DFT results

O5RuSr3 (#125) was studied in r2SCAN, where its volume per atom equals 14.7 Å³ per atom.

Within r2SCAN, Co2Ni4Si3 (#38) is found to have a volume per atom of 10.7 Å³ per atom.

Fe2Mg2O9Tc2 (#165) was studied in HSE06, where its volume per atom equals 10.3 Å³ per atom.

Within r2SCAN, Mg3NbO5 (#150) is found to have a volume per atom of 10.5 Å³ per atom.

Within r2SCAN, ordered YIn0.25Al0.75 (#123) is found to have a volume per atom of 24.1 Å³ per atom.

MoSi3 (#57) was studied in r2SCAN, where its volume per atom equals 14.7 Å³ per atom.

CoLiMn2S4 (#121) was studied in r2SCAN, where its volume per atom equals 19.8 Å³ per atom.

Within r2SCAN+rVV10, LaOPPt2 (#63) (spin polarization neglected) is found to have a volume per atom of 17.0 Å³ per atom.